## SnGeHf2O8 (space group Cmm2), at 2 GPa
DFT (PBE) results
hole effective mass (harmonic mean over directions): 1.883 m0

## LaYNb2O8 (space group C2), shear strain of +2.25% between the [100] and [010] directions
DFT (PBEsol) results
hole effective mass (harmonic mean over directions): 1.808 m0
total energy per atom referenced to zero strain: 1.096 meV/atom
shearing stress: 1.211 GPa